Simulation summary

monoclinic HfO₂, hafnium interstitial (Hfᵢ), charge +3, spin 1/2, about C1 symmetry, nucleus: Hf with 7 O at 2.00 to 2.24 Å, 2.92 Å from the atom with the most spin; HSE06 hybrid DFT (remark: hardly checked against measurements for such a metal; the orbital term is left out, and may be large; the isotropic part lacks core polarization); smallest-magnitude principal value of the ¹⁷⁷Hf hyperfine tensor -2.28 MHz; hafnium-177 hyperfine interaction tensor eigenvalue with the middle absolute value -5.52 MHz; ¹⁷⁷Hf principal hyperfine coupling constant (largest in magnitude) -6.45 MHz